Simulation summary

amorphous GaZnO_x (Ga/Zn = 5/1), O atom (neighbours Ga at 1.84 Å (which has 4 O), Ga at 1.85 Å (4 O), Ga at 2.02 Å (4 O)), quenched structure 5, no defects, broadening of 1 eV, energy axis shifted so the ZnO peak matches experiment by LAK with a full core hole on r²SCAN geometries (remark: not checked against measurements; a learned potential made the glass) -> O K-edge absorption cross section at the 1st of 3 peaks 1.05 Mb, O K-edge XAS peak cross-section (peak 2 of 3) 1.04 Mb, photoabsorption cross-section σ at the 3rd of 3 O K-edge peaks 0.84 Mb
β-SiC, C-site vacancy paired with an Al-for-Si substitution, 3C polytype, charge 0, spin 1/2, about Cs symmetry, nucleus: Si with 4 C at 1.87 to 1.89 Å, 3.02 Å from the atom with the most spin, mean of 2 alike by HSE06 hybrid DFT -> Voronoi atomic spin population ρ 0.017 electrons, l = 0 projected spin population in the atom's PAW sphere 0.003 electrons, p-projected spin magnetization within the atom's PAW sphere 0.005 electrons, d-orbital spin population in the atom's PAW sphere 0.004 electrons
wurtzite BeO (space group P63mc), O-site vacancy paired with a Li-for-Be substitution, charge -1, atom: Li with 3 O at 1.83 to 1.85 Å, part of the defect by r²SCAN ΔSCF (remark: such values missed their lab check, which had only other elements) -> ΔE_B(Li 1s) relative to Li_Be (q = -1) -0.04 eV, initial-state term of ΔE_B(Li 1s) (reference: Li on the Be site, defect charge -1) 0.28 eV, final-state relaxation contribution to the Li 1s BE shift (reference: Li on the Be sublattice at charge -1) -0.32 eV
amorphous In-Ga-Zn oxide (In:Ga:Zn = 2:3:1), O atom (neighbours Ga at 1.86 Å (which has 4 O), In at 2.04 Å (5 O), In at 2.31 Å (5 O); 1.98 Å from the defect) at an O vacancy (charge +2; the missing O was bonded to 1 In and 2 Ga; nearest metals Ga at 2.2 Å, In at 2.2 Å, Ga at 2.8 Å, Zn at 3.0 Å and In at 3.1 Å) by LAK with a full core hole on r²SCAN geometries (remark: such values missed their lab check; a learned potential made the glass) -> defect-induced shift of the same atom's O K-edge onset -0.54 eV, defect-induced shift of the same atom's O K-edge absorption centroid -0.18 eV
a parallel bilayer of GaS sliding from AbbA BccB to AbbA CaaC stacking, at +4% biaxial strain, sites lettered from the bottom, anions in capitals by r²SCAN+rVV10 (remark: not checked against measurements) -> lattice constant (fixed at the monolayer value under this strain) 3.719 Å, change in electrostatic potential difference across the slab (vacuum above minus vacuum below) -8.9 mV, switchable 2D polarization (half the absolute change in out-of-plane dipole moment per unit area) 0.039 pC/m, binding energy between the layers 14.91 meV Å⁻², activation energy for interlayer sliding 16.92 meV per unit cell, interlayer slip barrier per unit interface area 1.412 meV Å⁻²
a single Cu adatom on Al(111) with Ti in a quarter of its top layer by r²SCAN+rVV10 (remark: the adatom is metastable, as it's lower once it enters or rearranges the surface; the added element's arrangement is assumed) -> nearest-neighbor Ti distance at the lowest-energy site 2.45 Å, adsorption height at the most stable site, measured from the clean surface's topmost atom 1.68 Å, adatom local spin magnetic moment, magnitude, by Hirshfeld analysis at the energetically most favourable site 0.00 Bohr magnetons
clean InP(110) surface, reaction Zn (adatom) + In (top layer) → Zn (top layer) + In (adatom) (incorporation of an adatom), 1.47 nm² simulation cell by HSE06-D3(BJ)//r²SCAN+rVV10 (remark: not checked against measurements) -> ΔE of incorporation (negative = energetically favorable) -0.66 eV
adsorbed CHCCHCHCHO on Pt(111) by r²SCAN+rVV10//rev-vdW-DF2 (remark: the same calculation in rev-vdW-DF2 missed its lab check on binding energies) -> free energy of adsorption with harmonic vibrational contributions at 200 °C and 10 Pa -2.41 eV, free energy of adsorption with harmonic vibrational contributions at 300 °C and 10 Pa -2.08 eV, free energy of adsorption with harmonic vibrational contributions at 400 °C and 10 Pa -1.76 eV